DFT results

Q: What does DFT (r2SCAN) give for an H atom (of a hydroxyl; nearest O at 0.980 and 1.93 Å; its O has Ga at 1.87 Å (which has 4 O), In at 2.22 Å (6 O)) at interstitial H (charge +1; as a hydroxyl; nearest metals Ga at 2.4 Å, In at 2.7 Å, Ga at 2.8 Å, Zn at 2.9 Å and Ga at 2.9 Å) in underdense amorphous InGaZnO<sub>4</sub> of density 5.53 g/cm³ (remark: such values missed their lab check, which had only other elements; a learned potential made the glass)?
A: The nuclear quadrupole coupling constant C_Q of ²H is 0.247 MHz and the quadrupolar asymmetry parameter η<sub>Q</sub> is 0.06.